Calculated properties

PET-OMat-S (machine-learned potential) predicts that Lu₄Sb₃Se (space group #25) has an E_form of -1.1 eV per atom. PET-OMat-S (machine-learned potential) predicts that BaCu₂Sn₂ (space group #129) has an E_form of -0.3 eV per atom.